Computed values

Q: What does DFT (r2SCAN) give for Sr2InTeO6 (P21/c)?
A: The average Bader charge of Sr is 1.64 e, the average Bader charge of In is 1.89 e, the average Bader charge of Te is 2.86 e and the average Bader charge of O is -1.34 e.

Q: What does r2SCAN+rVV10 give for C18H12Br2N2Pd (P-1)?
A: The average Bader charge of N is -1.25 e, the average Bader charge of H is 0.09 e, the average Bader charge of Pd is 0.63 e, the average Bader charge of C is 0.10 e and the average Bader charge of Br is -0.46 e.

Q: What does r2SCAN+rVV10 give for Cs3TaSe4 (Pnma)?
A: The average Bader charge of Cs is 0.80 e, the average Bader charge of Ta is 1.82 e and the average Bader charge of Se is -1.06 e.

Q: What does DFT (r2SCAN) give for Ag6W3O8(TeO3)4 (C2/c)?
A: The average Bader charge of Ag is 0.73 e, the average Bader charge of W is 3.03 e, the average Bader charge of Te is 2.40 e and the average Bader charge of O is -1.15 e.

Task: estimate the DFT (r2SCAN) result for ZrTi2Cu2Zn2 (C2/m).
Answer: average Bader charge of Zr 1.08 e, average Bader charge of Ti 1.08 e, average Bader charge of Cu -0.87 e and average Bader charge of Zn -0.75 e

Q: What does DFT (r2SCAN) give for YAuZn11 (C2/m)?
A: The average Bader charge of Y is 1.64 e, the average Bader charge of Au is -1.08 e and the average Bader charge of Zn is -0.05 e.

Q: What does r2SCAN+rVV10 give for Fr2NaAlAs2 (Ibam)?
A: The average Bader charge of Fr is 0.68 e, the average Bader charge of Na is 0.80 e, the average Bader charge of Al is 1.93 e and the average Bader charge of As is -2.04 e.

Task: estimate the r2SCAN+rVV10 result for C12H36Cl2MoP4 (I-42m).
Answer: average Bader charge of Mo 1.11 e, average Bader charge of C -0.64 e, average Bader charge of P 1.68 e, average Bader charge of H 0.04 e and average Bader charge of Cl -0.69 e

Task: estimate the DFT (r2SCAN) result for ordered Sr1.5Ca3.5Pt2 (C2/m).
Answer: average Bader charge of Sr 1.20 e, average Bader charge of Ca 1.02 e and average Bader charge of Pt -2.69 e

Q: What does DFT (r2SCAN) give for orthorhombic Bi2MoO6?
A: The average Bader charge of Bi is 2.01 e, the average Bader charge of Mo is 2.81 e and the average Bader charge of O is -1.14 e.

Q: What does r2SCAN+rVV10 give for Rb3MnNp2Te6 (C2/m)?
A: The average Bader charge of Rb is 0.77 e, the average Bader charge of Mn is 1.06 e, the average Bader charge of Np is 1.69 e and the average Bader charge of Te is -1.13 e.

Task: estimate the DFT (r2SCAN) result for sarabauite (CaSb10O10S6).
Answer: average Bader charge of Ca 1.66 e, average Bader charge of Sb 1.69 e, average Bader charge of O -1.31 e and average Bader charge of S -0.91 e

Q: What does r2SCAN+U give for Cs2KUBr6 (Fm-3m)?
A: The average Bader charge of Cs is 0.90 e, the average Bader charge of K is 0.83 e, the average Bader charge of U is 2.01 e and the average Bader charge of Br is -0.77 e.

Task: estimate the DFT (r2SCAN) result for Cr2Mn5N2 (C2/m).
Answer: average Bader charge of Cr 0.34 e, average Bader charge of Mn 0.53 e and average Bader charge of N -1.65 e

Q: What does DFT (r2SCAN) give for Ti5CN4 (R-3m)?
A: The average Bader charge of Ti is 1.84 e, the average Bader charge of C is -1.91 e and the average Bader charge of N is -1.82 e.

Task: estimate the DFT (r2SCAN) result for CaScTiIr2 (I-4m2).
Answer: average Bader charge of Ca 1.41 e, average Bader charge of Sc 1.48 e, average Bader charge of Ti 1.32 e and average Bader charge of Ir -2.10 e